Simulation summary

Q: What does DD-RSH-CAM give for vanadium (V, which isn't a vacancy) on Sb's site in stibnite Sb2S3 in Pnma (on the 4c site with 5 S neighbours at a mean 2.70 Å)?
A: The distance from the V atom to its nearest neighbour, S (charge 0) is 2.34 Å, the displacement of the V atom from the lattice site (charge 0) is 0.38 Å, the distance from the V atom to its nearest neighbour, S (charge -1) is 2.46 Å, the displacement of the V atom from the lattice site (charge -1) is 0.25 Å, the distance from the V atom to its nearest neighbour, S (charge -3) is 2.50 Å and the displacement of the V atom from the lattice site (charge -3) is 0.25 Å.